r2SCAN run on (010) HfZr5N6 surface [C2/m], 4.8 Å thick film finished: workfunction = 3.0 eV
PBE+D3(BJ) run on (001) CaBi2 surface [Cmcm], 11.3 Å thick film finished: workfunction = 3.8 eV